When Al6NbW [Cmmm] is calculated with GGA-PBEsol, the B0 is 144 GPa.
We ran GFN1-xTB (tight binding) on B1 InN and found that its B0 is 127 GPa. Experimentally, it has a bulk modulus of 170 GPa (rocksalt).